Computed values

Formula; Method; Remark; log10 k_HPL at 100 °C (k in cm³/molecule/s); log10 k_HPL at 200 °C (k in cm³/molecule/s); log10 k_HPL at 300 °C (k in cm³/molecule/s); log10 k_HPL at 400 °C (k in cm³/molecule/s)
vapor-phase conversion of Pt(CH₂CHCH₂)₂ and AlH₃ into PtH(CH₂CHCH₂) and AlH₂(CH₂CHCH₂) by exchange of ligands; transition-state theory with Eckart tunneling on PW6B95-D3(BJ)//ωB97X-D3(BJ); "not checked against measurements; in ωB97M-V at 300 °C it's limited by the products' separation, so only an upper bound; a lower saddle may exist; overstated, as the saddle lies below the reactants; the pair may be trapped as a complex"; -17.3; -15.0; -13.5; -12.4